## La₄Bi₂S₉ (lanthanum bismuth sulfide) (Pnma)
r2SCAN+rVV10 results
remark: without LO-TO splitting
top zone-centre optical mode: 324 1/cm

## Na₂CuScF₇ (sodium copper scandium fluoride) (Pnma)
r2SCAN meta-GGA results
Na-projected mean phonon frequency: 183 1/cm
Cu-projected mean phonon frequency: 221 1/cm
Sc-projected mean phonon frequency: 298 1/cm
F-projected mean phonon frequency: 278 1/cm

## Nd₂O₁₂S₃ (C2/c)
r2SCAN meta-GGA results
Nd-projected mean phonon frequency: 137 1/cm
S-projected mean phonon frequency: 694 1/cm
O-projected mean phonon frequency: 506 1/cm

## Ag₂CdS₂Se₂Si (C2), n-type carriers
HSE06 + SOC results
300 K Seebeck coefficient when doped to 1e+18 carriers per cubic centimeter: -280 μV/K
300 K Seebeck coefficient when doped to 1e+19 carriers per cubic centimeter: -112 μV/K
300 K Seebeck coefficient when doped to 1e+20 carriers per cubic centimeter: -30 μV/K

## AgAs₂F₁₂ (P1̄)
r2SCAN+rVV10 results
net magnetic moment μ: 0.07 Bohr magnetons per atom

## YbAg₂Si₂ (ytterbium silver silicide) (I4/mmm)
r2SCAN meta-GGA results
volume: 18.5 A^3/atom

## Y₂ScAlO₆ (yttrium scandium aluminum oxide) (P2₁/c), n-type carriers
HSE06 + SOC results
300 K Seebeck coefficient when doped to 1e+18 carriers per cubic centimeter: -532 μV/K
300 K Seebeck coefficient when doped to 1e+19 carriers per cubic centimeter: -336 μV/K
300 K Seebeck coefficient when doped to 1e+20 carriers per cubic centimeter: -155 μV/K
300 K Seebeck coefficient when doped to 1e+21 carriers per cubic centimeter: -41 μV/K

## Ca5Ge3 (I4/mcm), holes
r2SCAN + SOC results
remark: The undoped crystal's own electrons and holes change the coefficient by 10 μV/K or more up to 10²¹ per cm³ at 300 K, up to 10²¹ at 600 K and up to 10²¹ at 900 K, and the second set's often at heavier doping and lower temperature too. Those values, of which some even have their sign reversed, hang on the overlap, and on giving electrons and holes the same relaxation time. r2SCAN can close a real gap. HSE06 gives these bands no gap
900 K Seebeck coefficient when doped to 1e+18 carriers per cubic centimeter: -45 μV/K
900 K Seebeck coefficient when doped to 1e+19 carriers per cubic centimeter: -45 μV/K
900 K Seebeck coefficient when doped to 1e+20 carriers per cubic centimeter: -40 μV/K
900 K Seebeck coefficient when doped to 1e+21 carriers per cubic centimeter: 12 μV/K